At the PBEsol level, Ti2RhPtGa2 (P-6m2) (+2.4% biaxial strain in the (0001) plane, other dimensions held) shows an average DOS within approximately ±0.2 eV of the Fermi level of 0.551 states/eV per atom, a strain energy per atom of 22.70 meV per atom and a mean in-plane normal stress in the tension-positive convention of 9.796 GPa.
At the r2SCAN level, cubic F6 Li1 Te1 (#225) (keeping the AgTeF6 lattice) shows an average DOS within approximately ±0.2 eV of the Fermi level of 0.531 states/eV per atom.
At the rev-vdW-DF2 level, orthorhombic Au1 In1 Ni1 Pd1 (#47) (ε_biax = -2% in the (001) plane) shows an average DOS within approximately ±0.2 eV of the Fermi level of 0.280 states/eV per atom, a strain energy per atom of 8.820 meV per atom and a mean in-plane normal stress in the tension-positive convention of -4.669 GPa.
At the OFR2 level, rhombohedral Ni1 Si2 Y1 (#166) shows an average DOS within approximately ±0.2 eV of the Fermi level of 0.313 states/eV per atom and a ⟨v_F⟩ of 6.162 10⁵ m/s.
According to v2-sregTM, Cu2HgPbS4 (I-42m) (at 1 GPa) has an average DOS within approximately ±0.2 eV of the Fermi level of 0.248 states/eV per atom.
At the LDA level, rhombohedral Mg1 Si2 (#166) shows an average DOS within approximately ±0.2 eV of the Fermi level of 0.270 states/eV per atom and a ⟨v_F⟩ of 7.995 10⁵ m/s.
At the rMS-RPBEl level, monoclinic S1 Se3 Ta1 W1 (#6) (ε_biax = +1.5% in the (001) plane) shows an average DOS within approximately ±0.2 eV of the Fermi level of 0.459 states/eV per atom.
According to r2SCAN+rVV10, tetragonal Te2 Ti1 (#139) has an average DOS within approximately ±0.2 eV of the Fermi level of 0.598 states/eV per atom, a spin polarisation of the electronic states near the Fermi level of 79.52 % and a maximum spin magnetic moment on a single atom of 1.455 Bohr magnetons.
According to r2SCAN, orthorhombic Al2 Cu2 Mg1 Ni1 Zr3 (#38) has an average DOS within approximately ±0.2 eV of the Fermi level of 0.602 states/eV per atom.
At the MN12-SX level, tetragonal Pd2 Sr1 Zr1 (#123) (ε_biax = -1.5% in the (001) plane) shows an average DOS within approximately ±0.2 eV of the Fermi level of 0.521 states/eV per atom and a ⟨v_F⟩ of 5.162 10⁵ m/s.
At the LDA level, MgAuCu2 (I4/mmm) shows an average DOS within approximately ±0.2 eV of the Fermi level of 0.289 states/eV per atom and a ⟨v_F⟩ of 11.00 10⁵ m/s.
According to optB88-vdW, trigonal Ge3 S3 Se2 Te1 (#156) has an average DOS within approximately ±0.2 eV of the Fermi level of 0.306 states/eV per atom.
At the HSE06 level, rhombohedral C2 Ta1 V2 (#166) shows an average DOS within approximately ±0.2 eV of the Fermi level of 0.370 states/eV per atom.
At the PBEsol level, La2CuAg (R3m) shows an average DOS within approximately ±0.2 eV of the Fermi level of 1.257 states/eV per atom, a ⟨v_F⟩ of 1.889 10⁵ m/s, a single-crystal elastic constant C11 of 46.73 GPa, a single-crystal elastic constant C12 of 46.43 GPa, a single-crystal elastic constant C13 of 48.78 GPa and a single-crystal elastic constant C33 of 63.34 GPa.
At the r2SCAN+SOC level, rhombohedral C1 Ge1 Si6 (#160) (uniaxial strain ∥ [1-100]: +2.4%) shows an average DOS within approximately ±0.2 eV of the Fermi level of 0.036 states/eV per atom.
According to MS-B86bl, SrAuCuGe2 (I-4m2) (+2.25% biaxial strain in the (001) plane) has an average DOS within approximately ±0.2 eV of the Fermi level of 0.323 states/eV per atom, a strain energy per atom of 6.438 meV per atom and a mean in-plane normal stress in the tension-positive convention of 2.503 GPa.
According to r2SCAN, rhombohedral Cu5 Ir1 (#155) has an average DOS within approximately ±0.2 eV of the Fermi level of 0.441 states/eV per atom, a ħω_p (directional average) of 4.185 eV, an ω_p (basal plane) of 4.374 eV, a c-axis unscreened plasma energy of 3.778 eV, a ⟨ρλ⟩ (orientational average) of 13.41 10⁻¹⁶ Ω m² and a basal-plane ρλ of 12.66 10⁻¹⁶ Ω m².
At the PBEsol level, LiMoOsAl (F-43m) (+2.4% biaxial strain in the (001) plane, other dimensions held) shows an average DOS within approximately ±0.2 eV of the Fermi level of 0.134 states/eV per atom, a strain energy per atom of 20.45 meV per atom and a mean in-plane normal stress in the tension-positive convention of 9.519 GPa.
According to WC, W2IrPt (P4/mmm) has an average DOS within approximately ±0.2 eV of the Fermi level of 0.579 states/eV per atom and a ⟨v_F⟩ of 4.804 10⁵ m/s.
At the r2SCAN level, Co2Ni4In2BC (I4/mmm) shows an average DOS within approximately ±0.2 eV of the Fermi level of 0.379 states/eV per atom, a spin polarisation of the electronic states near the Fermi level of -3.18 % and a maximum spin magnetic moment on a single atom of 1.181 Bohr magnetons.
According to PBEsol, tetragonal As2 Ga3 P1 (#139) (keeping the In3PAs2 lattice) has an average DOS within approximately ±0.2 eV of the Fermi level of 0.641 states/eV per atom.
At the PBEsol level, orthorhombic Al1 La1 Zn1 (#44) shows an average DOS within approximately ±0.2 eV of the Fermi level of 0.507 states/eV per atom.
According to PBEsol, trigonal As1 Cu1 S1 (#164) has an average DOS within approximately ±0.2 eV of the Fermi level of 0.272 states/eV per atom.
At the r2SCAN level, Hf4GaSi (I422) shows an average DOS within approximately ±0.2 eV of the Fermi level of 0.598 states/eV per atom.
At the r2SCAN level, L10 AuCu (P4/mmm) (-0.8% uniaxial strain along [001]) shows an average DOS within approximately ±0.2 eV of the Fermi level of 0.283 states/eV per atom.
At the optB88-vdW level, L12 VIr3 shows an average DOS within approximately ±0.2 eV of the Fermi level of 0.566 states/eV per atom and a ⟨v_F⟩ of 4.731 10⁵ m/s.
According to PBEsol, trigonal O1 Ti6 (#162) has an average DOS within approximately ±0.2 eV of the Fermi level of 0.750 states/eV per atom.
According to N12, Pt3Se2 (R32) has an average DOS within approximately ±0.2 eV of the Fermi level of 0.381 states/eV per atom.
According to PBEsol, HgSnSTe (C2/m) has an average DOS within approximately ±0.2 eV of the Fermi level of 0.300 states/eV per atom.
At the WC level, cubic C1 Sn1 Ti3 (#221) shows an average DOS within approximately ±0.2 eV of the Fermi level of 1.166 states/eV per atom.
At the PBEsol level, hexagonal Bi1 Se2 Ti1 (#187) (remark: doubtful) shows an average DOS within approximately ±0.2 eV of the Fermi level of 0.665 states/eV per atom.
According to PBEsol, IrRhCdAl (F-43m) has an average DOS within approximately ±0.2 eV of the Fermi level of 0.315 states/eV per atom, a ⟨v_F⟩ of 7.406 10⁵ m/s, a G_VRH of 74.34 GPa, a Young's modulus (Voigt–Reuss–Hill average) of 199.0 GPa, a single-crystal elastic constant C11 of 283.3 GPa and a single-crystal elastic constant C12 of 165.7 GPa.